Task: estimate the r²SCAN+rVV10 result for yttrium- and tantalum-codoped HfO2, space group Pbcn (No. 60), cation-site fractions 3.12% Y and 3.12% Ta (zero pressure, one Hf30YTaO64 SQS) (remark: not checked against measurements).
Answer: shortest lattice parameter of the pseudocubic cell 4.909 Å, intermediate edge length of the pseudocubic cell 5.208 Å and largest pseudocubic lattice parameter 5.715 Å

Q: What does LDA give for tetragonal (P42/nmc) ZrO2 with Sn on 3.12% of the cation sites and uncompensated vacancies on 3.12% of the O sites (stress-free, one quasi-random Zr31SnO62 cell) (remark: not checked against measurements)?
A: The shortest lattice parameter of the pseudocubic cell is 5.034 Å, the intermediate edge length of the pseudocubic cell is 5.038 Å and the largest pseudocubic lattice parameter is 5.109 Å.

Q: What does r²SCAN+rVV10 give for tetragonal P42/nmc ZrO2 with Y substituting 6.25% of the cation sites and charge-compensating vacancies on 1.56% of the O sites (coherent with the (001) plane of the polar phase at +2% biaxial strain, in its own most stable orientation, one SQS supercell (Zr30Y2O63)) (remark: not checked against measurements; the tetragonal cell is distorted, and is tetragonal only on average)?
A: The shortest lattice parameter of the pseudocubic cell is 5.097 Å, the intermediate edge length of the pseudocubic cell is 5.178 Å and the largest pseudocubic lattice parameter is 5.386 Å.

Task: estimate the r²SCAN result for monoclinic P21/c ZrO2 co-doped with Ga (12.5%) and Ta (12.5%) on the cation sublattice (zero pressure, one Zr24Ga4Ta4O64 SQS) (remark: not checked against measurements).
Answer: shortest lattice parameter of the pseudocubic cell 5.102 Å, intermediate edge length of the pseudocubic cell 5.121 Å and largest pseudocubic lattice parameter 5.340 Å